Within r²SCAN+rVV10, HfO(NO3)2 [R-3] is found to have an enthalpy of formation of -1.3 eV per atom.
Within r²SCAN+U, VTiZrO₆ [P2₁/c, No. 14] is found to have an enthalpy of formation of -3.2 eV per atom.
Within r²SCAN+U, Sr3Fe4O9 [Im-3] is found to have an enthalpy of formation of -2.2 eV per atom.
Ir₆MnMo [P-6m2, No. 187] was studied in r²SCAN+rVV10, where its enthalpy of formation equals -0.3 eV per atom.